Simulation summary

RaPdBr6 [R-3m] by PBE0-1/3 → calculated minimum vertical band gap 2.449 eV
CaSr2Sb2 [P-3m1] by GW (G0W0 from r2SCAN) → calculated minimum vertical band gap 1.565 eV